DFT results

CaAgZn₂ [R3m] was studied in hybrid DFT (HSE06), where its volume equals 22.3 Å³ per atom.

Within B1WC, BeZn₅SSe₅ [Pm] (at a pressure of 0.5 GPa) is found to have a computed smallest direct gap of 2.626 eV.

AgCuCdGeSe2S2 [C2] was studied in DFT (r2SCAN), where its volume equals 22.9 Å³ per atom.

AgCuZnAl [P4mm] was studied in MS-PBEl, where its density of states within about 0.2 eV of the Fermi level equals 0.181 states/eV per atom and its mean Fermi velocity equals 11.56 10⁵ m/s.

NbVW [P4/nmm] was studied in DFT (r2SCAN), where its resistivity times mean free path, ρλ (along c) equals 12.82 10⁻¹⁶ Ω m².

K₂NbRuO₆ [P4/mmm] was studied in DFT (LDA), where its net magnetic moment equals 0.00 μB per atom.

In₃Ga₂AsBi₄ [R3m] was studied in DFT (PBEsol) (remark: metallic, and in good metals electrons carry most of the heat; the lattice part leaves out scattering by electrons, so may be too high), where its lowest optical phonon at the zone centre (negative if imaginary) equals 18.66 cm⁻¹, its mean lattice thermal conductivity at 300 K equals 1.821 W/(m K), its lattice thermal conductivity across the c axis at 300 K equals 2.131 W/(m K) and its mean lattice thermal conductivity at 300 K with a single isotope of each element equals 1.824 W/(m K).

CsZnBiBr6 [P312] was studied in DFT (PBEsol), where its volume equals 38.7 Å³ per atom.